Calculated properties

compound, space group, system, method, remark, result
F on O's site in amorphous In-Ga-Zn oxide (In:Ga:Zn = 2:1:1), -, "at an O site originally bonded to Zn at 1.91 Å, Zn at 1.95 Å, In at 2.18 Å, In at 2.28 Å", r²SCAN, a learned potential made the glass; not checked against measurements; one site in one model; in a larger cell the conduction band may take its electrons; includes a lasting rearrangement of the glass, (+/-) transition level below the conduction band -1.25 eV
clean (110) facet of Mo, -, "reaction MoO2Cl2 → MoO2Cl* + Cl* at a full inhibitor layer of benzenethiol (bound by PhSH → C6H5* + S* + ½ H2; 2.0 per nm²), 1.54 nm² surface unit cell", rev-vdW-DF2//r²SCAN+rVV10, not checked against measurements; other bonds change too, reaction energy from the separated reactants to the adsorbed products -3.17 eV
amorphous In-Ga oxide (In:Ga = 1:1), -, "O atom (neighbours Ga at 1.81 Å (which has 4 O), Ga at 1.89 Å (5 O), In at 2.16 Å (6 O)), defect-free, quenched sample 3, 1 eV broadening, energy scale calibrated to ZnO's measured peak", r²SCAN with half a core hole, not checked against measurements; a learned potential made the glass, O K-edge absorption cross section at the 1st of 2 peaks 1.24 Mb; X-ray absorption cross-section σ at the 2nd of 2 O K-edge peaks 1.08 Mb
InGaZnO4 in a low-density amorphous state at 4.75 g/cm³, -, "11 O atoms (those within 4 Å of the defect) at an O vacancy (charge +2; the missing O was bonded to 1 In, 1 Ga and 1 Zn; nearest metals In at 2.4 Å, Zn at 2.5 Å, Ga at 3.0 Å, Ga at 3.4 Å and Zn at 3.8 Å)", r²SCAN, "not checked against measurements; a learned potential made the glass; includes a lasting rearrangement of the glass; without the cell's charged background, about 0.2 eV higher per unit of positive charge", "mean O 1s binding energy shift in the initial-state approximation, relative to the same atoms without the defect 0.05 eV"
gaseous Ga(NH3), -, name: amminegallium, ωB97M-V//ωB97X-D3(BJ), -, Ga 4p component of the MO hosting the attached electron after dissociation of the anion 99 %; RMS orbital radius r_rms of the additional electron in the fragmented negative ion 2.5 Å
Ni5Al3, Cmmm, "interstitial Al, having pushed one Ni off its site, with the a axis shorter than b", r²SCAN + defect scattering theory, "not checked against measurements; less reliable, as a host atom has left its site; may depend on the cell's size", "direction-averaged residual resistivity per atomic percent in the dilute limit 48.1 μΩ cm per at.%; specific residual resistivity along the a axis (dilute limit) 36.0 μΩ cm per at.%; Δρ0,b/c in the dilute limit 71.3 μΩ cm per at.%; out-of-plane (c-axis) residual resistivity per at.%, dilute limit 36.9 μΩ cm per at.%"
the aqueous cleavage of the Si-N bond of Si(NHSiH3)2(OH)-NHSiH3 (a cluster model of silicon nitride) by F⁻ with NH4⁺, -, "3 further explicit waters, etchant at 1 mol/L, its parts already together, associative path", B3LYP-D4/C-PCM, this method missed its lab check; a lower path may exist; ωB97M-V's Si-N barriers are far below those from measured etch rates, Gibbs free energy at 25 °C of the upper point relative to the lower point (points taken from the ωB97M-V barrier) 91.3 kJ/mol
Al2O3, -, "recoiling Al atom, corundum structure, bonded to 6 O, 190-atom cell at 0 K, kicked about 3° off [10-10], 37° from pointing at a bonded neighbour, on a line that passes 0.6 Å from the Al atom 2.7 Å ahead", r²SCAN molecular dynamics, -, maximum displacement of the primary knock-on atom after a recoil of 42.8 eV 1.88 Å; maximum displacement of the primary knock-on atom after a recoil of 51.4 eV 2.03 Å; maximum displacement of the primary knock-on atom after a recoil of 61.6 eV 2.18 Å; maximum displacement of the primary knock-on atom after a recoil of 74 eV 2.37 Å; maximum displacement of the primary knock-on atom after a recoil of 81 eV 2.51 Å; maximum displacement of the primary knock-on atom after a recoil of 88.7 eV 3.03 Å